Calculated properties

According to PET-OMAD-S (machine-learned potential), trigonal Cd2Cu2Ca3P4 [#164] has a bulk modulus B_0 of 69 GPa.

According to SevenNet-l3i5 (machine-learned potential), HfZr4C4As [I4/mmm] has a bulk modulus B_0 of 192 GPa.

According to PET-OMAD-S (machine-learned potential), rhombohedral In2Sb5 [#166] has a bulk modulus B_0 of 51 GPa.

According to PET-OMat-S (machine-learned potential), tetragonal AlNi6Se2 [#107] has a bulk modulus B_0 of 129 GPa.

According to PET-OMat-S (machine-learned potential), tetragonal CoCrCaC2 [#119] has a bulk modulus B_0 of 103 GPa.

As measured, ZrN (Fm-3m) has a bulk modulus of 248 GPa. At the DFT-PBEsol level, cubic ZrN shows a bulk modulus B_0 of 270 GPa.

According to MACE-MPA-0 (machine-learned potential), orthorhombic In2AgAuNi2 [#38] has a bulk modulus B_0 of 84 GPa.

At the PET-OMat-S (machine-learned potential) level, orthorhombic NbV2B4 [#71] shows a bulk modulus B_0 of 260 GPa.